rev-vdW-DF2 predicts that CHNH2 on the Al/Ru-terminated (110) surface of RuAl has a smallest bond length between C of the adsorbate and Ru of the surface of 2.06 Å, a smallest bond length between C of the adsorbate and Al of the surface of 2.42 Å, a smallest bond length between N of the adsorbate and Al of the surface of 2.03 Å, an intramolecular C–H bond length of the adsorbed species of 1.11 Å, an intramolecular C–N bond length of the adsorbed species of 1.51 Å and an intramolecular N–H bond length of the adsorbed species of 1.03 Å.